Simulation summary

When Ba on Hf's site next to a vacancy of O in monoclinic HfO2 in P21/c (charge +1, spin 1/2, on the O site with 3 Hf at a mean 2.08 Å, about C1 symmetry) is calculated with PBEsol on HSE06 geometries (remark: this charge is never the stable one), the sum of Ba atomic spin populations is 0.04 electrons, the sum of Hf atomic spin populations is -0.03 electrons and the sum of O atomic spin populations is 0.99 electrons.